Computed values

[r²SCAN] La5Co2Sn [I4/mcm, No. 140]: mean Bader charge (La) = 0.98 e, mean Bader charge (Co) = -1.50 e, mean Bader charge (Sn) = -1.89 e
[r²SCAN] disodium cyanamide [C2/m, No. 12]: bulk over shear modulus = 1.98, longitudinal sound speed = 5.96 km/s, transverse sound speed = 3.27 km/s, mean sound speed = 3.65 km/s, Debye temperature = 465 K, minimum lattice thermal conductivity = 1.3 W/(m K)